First-principles data

Q: What does r2SCAN+U and HSE06 give for 1T-MnLi2O2?
A: The highest longitudinal-optic (LO) polar mode frequency is 689 1/cm.

Q: What does r2SCAN with spin–orbit coupling give for tetragonal MgY2Ge2 (P4/mbm) (remark: The undoped crystal's own electrons and holes change the coefficient by 10 μV/K or more up to 10²¹ per cm³ at 300 K, up to 10²¹ at 600 K and up to 10²¹ at 900 K, and the second set's often at heavier doping and lower temperature too. Those values hang on the overlap, and on giving electrons and holes the same relaxation time. r2SCAN can close a real gap. HSE06 gives these bands no gap)?
A: The thermopower S (undoped, a direction, 300 K) is 8 μV/K, the thermopower S (undoped, a direction, 600 K) is 15 μV/K, the thermopower S (undoped, a direction, 900 K) is 23 μV/K, the intrinsic Seebeck coefficient along the c axis at 300 K is -3 μV/K, the intrinsic Seebeck coefficient along the c axis at 600 K is -7 μV/K and the intrinsic Seebeck coefficient along the c axis at 900 K is -10 μV/K.